Computed values

Crystal; Space group; Method; Result
tetragonal Ba4OF6; P4_2/nmc; r2SCAN meta-GGA; "1D u_rms(Ba) at 0 K 0.038 Å; 1D u_rms(O) at 0 K 0.064 Å; 1D u_rms(F) at 0 K 0.069 Å"
Sr2SnO4; Pbam; r2SCAN meta-GGA; "1D u_rms(Sr) at 0 K 0.038 Å; 1D u_rms(Sn) at 0 K 0.031 Å; 1D u_rms(O) at 0 K 0.056 Å"
trigonal BaCaAg2As2; P-3m1; r2SCAN+rVV10; "1D u_rms(Ba) at 0 K 0.040 Å; 1D u_rms(Ca) at 0 K 0.055 Å; 1D u_rms(Ag) at 0 K 0.046 Å; 1D u_rms(As) at 0 K 0.046 Å"
rhombohedral LaZnSbS; R-3m; r2SCAN+rVV10; "1D u_rms(La) at 0 K 0.038 Å; 1D u_rms(Zn) at 0 K 0.053 Å; 1D u_rms(Sb) at 0 K 0.040 Å; 1D u_rms(S) at 0 K 0.052 Å"
orthorhombic Sr4MgSi2N6; Fddd; r2SCAN meta-GGA; "1D u_rms(Sr) at 0 K 0.041 Å; 1D u_rms(Mg) at 0 K 0.052 Å; 1D u_rms(Si) at 0 K 0.041 Å; 1D u_rms(N) at 0 K 0.058 Å"
CePtIn; P-62m; r2SCAN meta-GGA; "1D u_rms(Ce) at 0 K 0.036 Å; 1D u_rms(Pt) at 0 K 0.035 Å; 1D u_rms(In) at 0 K 0.038 Å"
CaCuMg14O16; Pmmm; r2SCAN meta-GGA; "1D u_rms(Ca) at 0 K 0.040 Å; 1D u_rms(Cu) at 0 K 0.038 Å; 1D u_rms(Mg) at 0 K 0.048 Å; 1D u_rms(O) at 0 K 0.052 Å"
cubic Hg3Te2Br2; I2_13; r2SCAN+rVV10; "1D u_rms(Hg) at 0 K 0.050 Å; 1D u_rms(Te) at 0 K 0.044 Å; 1D u_rms(Br) at 0 K 0.057 Å"
monoclinic InGa7N8; Cm; r2SCAN meta-GGA; "1D u_rms(In) at 0 K 0.032 Å; 1D u_rms(Ga) at 0 K 0.035 Å; 1D u_rms(N) at 0 K 0.049 Å"
triclinic BaLaBiNiO6; P1; r2SCAN+U; "1D u_rms(Ba) at 0 K 0.035 Å; 1D u_rms(La) at 0 K 0.036 Å; 1D u_rms(Bi) at 0 K 0.026 Å; 1D u_rms(Ni) at 0 K 0.040 Å; 1D u_rms(O) at 0 K 0.061 Å"
orthorhombic BaLu2S4; Pnma; r2SCAN meta-GGA; "1D u_rms(Ba) at 0 K 0.038 Å; 1D u_rms(Lu) at 0 K 0.034 Å; 1D u_rms(S) at 0 K 0.051 Å"
tetragonal Ca5Bi3F; I4/mcm; r2SCAN+rVV10; "1D u_rms(Ca) at 0 K 0.057 Å; 1D u_rms(Bi) at 0 K 0.036 Å; 1D u_rms(F) at 0 K 0.064 Å"